Simulation summary

hybrid DFT (HSE06) run on interstitial oxygen close to the interface of Al2O3 with the (0001) face of 4H-SiC, 0.4 Å into the amorphous Al2O3 from interface 2, the C face, (000-1), of 4H-SiC against Al2O3, bonded to 3 Si at charge +2, bonded to 2 Al + 1 C at charge -2 (remark: one site in one model; a metastable level; includes a wider rearrangement of the stack; the defect moves or rebonds away from this site; its depth differs with its charge; this method missed its lab check; includes rebonding) finished: configuration coordinate displacement ΔQ for the +1/0 transition = 19.2 amu^½ Å
DFT (r2SCAN) run on m-hafnium(IV) oxide, H in an interstitial position next to a Sn substitutional on Hf, net spin 0 μB at charge +1 and 1 μB at charge 0 (remark: one charge is never the lowest (negative U)) finished: configuration coordinate displacement ΔQ for the +1/0 transition = 1.98 amu^½ Å, peak atomic displacement for the +1/0 charge-state pair = 0.16 Å